crystal, symmetry, functional, remark, result
SnSi4Ge5, I-4m2, PET-OMAD-S (machine-learned potential), -, second-order elastic constant C44 43.93 GPa; ν_H 0.272; estimated Vickers hardness (empirical correlation) 5.604 GPa; longitudinal sound velocity v_l (polycrystalline) 5.203 km/s; transverse elastic wave velocity in the polycrystal 2.911 km/s; Debye temperature from elastic wave velocities 341.6 K
Ba2MnCrO6, P4/mmm, MACE-MPA-0 (machine-learned potential), not the ground state, second-order elastic constant C44 79.77 GPa